First-principles data

formula  case  method  result
first transition state in the aqueous oxidation of the Si-C bond of Si(OH)3-CH3 (a cluster model of a low-k organosilicate) by HO2⁻  3 further explicit waters, etchant at 1 mol/L, multistep oxidation; at this point: Si-O forms  B3LYP-D4/C-PCM  distance between the central Si and the leaving C 1.864 Å; imaginary frequency (absolute value) 126 cm^-1; incipient Si–O bond length 2.316 Å; attack angle relative to the bond to the leaving group 79 degrees
the gas-phase ligand exchange Si(CH3)4 + Si2H6 → SiH(CH3)3 + CH3SiH2SiH3  -  ωB97X-D3(BJ)  R_Si–C (reacting bond in reactant 1) 1.88 Å; MBO(Si–C) for the reacting bond in the first reactant 1.12; Si partial charge in the first reactant (Hirshfeld scheme) 0.39 e; length of the reacting Si–H bond in the second reactant 1.49 Å; Mayer bond order in reactant 2 of the Si–H bond involved in the reaction 0.95; Hirshfeld charge of the reacting Si atom in the second reactant 0.2 e
first transition state in the aqueous cleavage of the Si-C bond of SiF3-CH3 (a cluster model of a low-k organosilicate) by OH⁻  no further explicit waters, etchant at 1 mol/L, associative path; at this point: Si-O forms  B3LYP-D4/C-PCM  distance between the central Si and the leaving C 1.820 Å; imaginary frequency (absolute value) 116 cm^-1; incipient Si–O bond length 3.093 Å; attack angle relative to the bond to the leaving group 81 degrees
the second intermediate in the aqueous cleavage of the Si-C bond of SiF3-CH(SiH3)2 (a cluster model of SiC or SiCO) by OH⁻  3 further explicit waters, etchant at 1 mol/L, associative path; at this point: with the bond broken and a new group on the center  B3LYP-D4/C-PCM  distance between the central Si and the leaving C 3.987 Å; Si–O bond distance (new bond) 1.571 Å; angle θ between the newly formed bond and the bond to the leaving group (LG) 79 degrees
the gas-phase insertion SiCl(CH3)3 + SiH2 → CH3SiH2SiCl(CH3)CH3  -  ωB97X-D3(BJ)  R_Si–C (reacting bond in reactant 1) 1.86 Å; MBO(Si–C) for the reacting bond in the first reactant 1.15; Si partial charge in the first reactant (Hirshfeld scheme) 0.39 e
gas-phase reaction MoOF4 + Si(CH3)(OSiH3)3 → Mo(OSi(OSiH3)3)(CH3)F4  second reactant: a molecular model of a methyl; surface modeled: a low-k organosilicate  ωB97X-D3(BJ)  Si···C distance for the cleaved bond in the product 4.78 Å; MBO of the broken Si–C bond in the product 0.00; interatomic distance R(Mo-C) of the newly created bond in the product 2.11 Å; BO_Mayer(Mo–C) of the new bond in the product 1.13; interatomic distance R(Si-O) of the newly created bond in the product 1.69 Å; BO_Mayer(Si–O) of the new bond in the product 0.91
gaseous SiMe2I  name: iododimethylsilicon  ωB97X-D3(BJ)  Si–C distance (center to ligand) 1.874 Å; silicon–iodine distance 2.437 Å; C–Si–C interatomic angle 111 degrees; C–Si–I valence angle 108 degrees
the gas-phase ligand exchange SiH(CH3)3 + Si2H6 → SiH2(CH3)2 + CH3SiH2SiH3  -  ωB97X-D3(BJ)  R_Si–C (reacting bond in reactant 1) 1.87 Å; MBO(Si–C) for the reacting bond in the first reactant 1.11; Si partial charge in the first reactant (Hirshfeld scheme) 0.36 e; length of the reacting Si–H bond in the second reactant 1.49 Å; Mayer bond order in reactant 2 of the Si–H bond involved in the reaction 0.95; Hirshfeld charge of the reacting Si atom in the second reactant 0.2 e
intermediate in the aqueous cleavage of the Si-C bond of Si(OH)3-CH2SiH3 (a cluster model of SiC or SiCO) by NH2O⁻  3 further explicit waters, etchant at 1 mol/L, associative path; at this point: adduct  B3LYP-D4/C-PCM  distance between the central Si and the leaving C 1.888 Å
first transition state in the aqueous oxidation of the Si-C bond of Si(OH)3-CH3 (a cluster model of a low-k organosilicate) by H2O2  3 further explicit waters, etchant at 1 mol/L, multistep oxidation; at this point: Si-O forms and 2 H transfers  B3LYP-D4/C-PCM  distance between the central Si and the leaving C 1.876 Å; imaginary frequency (absolute value) 637 cm^-1; incipient Si–O bond length 1.948 Å; attack angle relative to the bond to the leaving group 85 degrees
gaseous SiMe2(NEtMe)  name: (ethylmethylamido)dimethylsilicon  ωB97X-D3(BJ)  Si–C distance (center to ligand) 1.885 Å; silicon–nitrogen distance 1.732 Å; C–Si–C interatomic angle 109 degrees; C–Si–N valence angle 109 degrees
transition state of the gas-phase reaction CoCp(CO)2 + Si(CH3)(OSiH3)3 → Co(CH3)(CO)2 + Si(OSiH3)3(cyclo[CHCHCHCHCH])  singlet path, step 2 of 2; second reactant: a molecular model of a methyl; surface modeled: a low-k organosilicate  ωB97X-D3(BJ)  d(Si–C) for the bond formed by the reaction 2.23 Å; Mayer bond order of the Si–C bond formed in the reaction 0.45